DFT results

Q: What does WC give for Ru₂ZrN₃ in P4/mmm (remark: doubtful: it includes the strain energy of another functional's geometry)?
A: The formation energy is -0.41 eV per atom.

Q: What does DFT (PBEsol) give for BSi₂P in I-42d?
A: The formation energy is -0.18 eV per atom.

Q: What does DFT (PBEsol) give for PbNiCa in P4/nmm?
A: The formation energy is -0.30 eV per atom.

Task: estimate the revTPSS result for MnYSi in P4/nmm (remark: doubtful: it includes the strain energy of another functional's geometry).
Answer: formation energy -0.65 eV per atom